Task: estimate the PW6B95-D3(BJ)//ωB97X-D3(BJ) result for the gas-phase addition OsO4 + HF → OsO3(OH)F (remark: not checked against measurements).
Answer: enthalpy of reaction at 298 K 56.2 kJ/mol

Task: estimate the CCSD(T)//ωB97X-D3(BJ) result for the homogeneous gas-phase protolytic reaction between Ta(CH3)3Cl2 and CH3OH producing Ta(CH3O)(CH3)3Cl and HCl (remark: the same calculation in ωB97M-V missed its lab check on transition metals' reaction enthalpies).
Answer: enthalpy of reaction at 298 K -21.4 kJ/mol

Task: estimate the PW6B95-D3(BJ)//ωB97X-D3(BJ) result for the gas-phase oxidative addition Ir(acac)(cod) + SiH2Cl2 → Ir(SiH2Cl)(acac)(cod)Cl (acac: acetylacetonate, cod: 1,5-cyclooctadiene) (remark: the same calculation in ωB97M-V missed its lab check on transition metals' reaction enthalpies).
Answer: enthalpy of reaction at 298 K -22.0 kJ/mol

Task: estimate the CCSD(T)//ωB97X-D3(BJ) result for the homogeneous gas reaction in which Ti(CH3)2Cl2 and Al(CH3)3 swap ligands to yield Ti(CH3)3Cl and Al(CH3)2Cl (remark: not checked against measurements).
Answer: enthalpy of reaction at 298 K 21.9 kJ/mol

Task: estimate the ωB97M-V//ωB97X-D3(BJ) result for the gas-phase protolysis Al(CH3CH(CH3)O)(CH3)2 + PH3 → Al(CH3CH(CH3)O)(CH3)(PH2) + CH4.
Answer: enthalpy of reaction at 298 K -44.2 kJ/mol, Gibbs free energy of reaction at 100 °C and 1 bar -36.3 kJ/mol, Gibbs free energy of reaction at 200 °C and 1 bar -34.4 kJ/mol, Gibbs free energy of reaction at 300 °C and 1 bar -32.4 kJ/mol and Gibbs free energy of reaction at 400 °C and 1 bar -30.4 kJ/mol

Task: estimate the r²SCAN-D4//ωB97X-D3(BJ) result for the gas-phase protolysis Ti(N(CH3)2)3Cp + CH3OH → Ti(N(CH3)2)3(CH3O) + CpH (remark: the same calculation in ωB97M-V missed its lab check on transition metals' reaction enthalpies).
Answer: enthalpy of reaction at 298 K -13.1 kJ/mol

Q: What does r²SCAN-D4//ωB97X-D3(BJ) give for the homogeneous gas-phase protolytic reaction between HfH3(CH3O) and H2 producing HfH4 and CH3OH (remark: the same calculation in ωB97M-V missed its lab check on transition metals' reaction enthalpies)?
A: The enthalpy of reaction at 298 K is 225.2 kJ/mol.

Q: What does r²SCAN-D4//ωB97X-D3(BJ) give for the homogeneous gas-phase protolytic reaction between SiHCl2F and HF producing SiCl2F2 and H2?
A: The enthalpy of reaction at 298 K is -140.7 kJ/mol.

Q: What does PBE0-D3(BJ)//ωB97X-D3(BJ) (ωB97X-V for some structures) give for the gas-phase reaction Ru(C2H5)Cp(CO)2 + Si(CH3)(OSiH3)3 → Ru(C2H5)(CH3)(CO)2 + Si(OSiH3)3(cyclo[CHCHCHCHCH]) (second reactant: a molecular model of a methyl; surface modeled: a low-k organosilicate) (remark: not checked against measurements)?
A: The enthalpy of reaction at 298 K is 229.7 kJ/mol.

Q: What does r²SCAN-D4//ωB97X-D3(BJ) give for the Al(CH2)(CH3)2 + HBr abstraction channel of the gas-phase Br + Al(CH3)3 reaction?
A: The enthalpy of reaction at 298 K is 29.0 kJ/mol.

Task: estimate the PBE0-D3(BJ)//ωB97X-D3(BJ) (ωB97X-V for some structures) result for the gas-phase oxidative-addition pathway from Ru(C6H6) + PH3 to RuH(C6H6)(PH2) (remark: the same calculation in ωB97M-V missed its lab check on transition metals' reaction enthalpies).
Answer: enthalpy of reaction at 298 K -217.0 kJ/mol

Q: What does r²SCAN-D4//ωB97X-D3(BJ) give for the gas-phase reaction (EtCp)Rh(CO)₂ + N2H4 → Rh(NH2NH)(CO)2 + EtCpH (EtCpH: 1-ethylcyclopentadiene) (remark: the same calculation in ωB97M-V missed its lab check on transition metals' reaction enthalpies)?
A: The enthalpy of reaction at 298 K is 79.5 kJ/mol.